When Ta₂CSb [P6₃/mmc] is calculated with optB88-vdW, the lowest zone-center optical phonon frequency (negative if imaginary) is 71.74 cm⁻¹. When Ba₄SbTe₂I [I4/mmm] (in the Ba₄SbTe₂Br lattice) is calculated with DD-r²SCANH, the calculated E_gap is 1.51 eV. We ran SCAN on ordered AlP₀.₇₅Sb₀.₂₅ [P3m1] and found that its calculated minimum direct band gap is 0.822 eV. We ran r²SCAN on beta-molybdenum digermanide [I4/mmm] (uniaxial [001] strain of +0.8%) and found that its lowest zone-center optical phonon frequency (negative if imaginary) is 186.8 cm⁻¹. We ran HISS+SOC on Rh₃Zr₂Y [P4/mmm] and found that its calculated E_gap is 0.00 eV. When Lu₂N [P3̄m1] is calculated with PBEsol, the formation energy per atom is -1.18 eV per atom. When Tl3IBr2 [Immm] is calculated with r²SCAN, the lowest zone-center optical phonon frequency (negative if imaginary) is 20.41 cm⁻¹, the mean high-frequency relative permittivity is 4.802 and the mean long-wavelength refractive index is 2.191. When ordered Na₀.₂₅Li₀.₇₅Cl₀.₇₅Br₀.₂₅ [Pm3̄m] is calculated with LDA, the direction-averaged hole mass m_h (harmonic mean) is 1.074 m0. We ran r²SCAN on Cs2PoBrCl5 [I4mm] (+3% biaxial strain in the (100) plane, other dimensions held) and found that its energy difference ΔE with respect to the unstrained lattice is 4.524 meV/atom and its average in-plane stress (σ_xx + σ_yy)/2 (tensile > 0) is 0.634 GPa. We ran PBEsol on HgNa₂Rb₂P₂ [R3̄m] (remark: doubtful) and found that its static dielectric constant ε_0 is 8.9. When Fe₈Pd [I4/mmm] is calculated with r²SCAN, the lowest zone-center optical phonon frequency (negative if imaginary) is 106.5 cm⁻¹. When Mg₄ClF₇ [Pm] is calculated with r²SCAN, the lowest zone-center optical phonon frequency (negative if imaginary) is 36.05 cm⁻¹, the mean high-frequency relative permittivity is 1.982 and the mean long-wavelength refractive index is 1.408.